At the r²SCAN level, an O atom (bonded to 1 In, 1 Ga and 2 Zn; 2.57 Å from the defect) at an O vacancy (charge 0; the missing O was bonded to 3 In and 1 Zn; nearest metals In at 1.7 Å, Zn at 2.0 Å, In at 2.5 Å, In at 2.9 Å and In at 2.9 Å) in amorphous InGaZnO4 of low density (5.53 g/cm³) (remark: such values missed their lab check; a learned potential made the glass) shows a ¹⁷O quadrupolar coupling constant C_Q of -3.00 MHz and an electric field gradient asymmetry parameter of 0.72.